With LAK on r2SCAN geometries, we obtain for an O atom (bonded to 2 In and 1 Zn; 3.43 Å from the defect) at an O vacancy holding one H (charge +1; as H on metal; the missing O was bonded to 3 In and 1 Ga; nearest metals Ga at 1.9 Å, In at 2.3 Å, In at 2.4 Å, In at 2.5 Å and In at 3.0 Å) in underdense amorphous InGaZnO4 of density 5.53 g/cm³ (remark: such values missed their lab check; a learned potential made the glass) a quadrupole coupling C_Q of ¹⁷O of 4.10 MHz.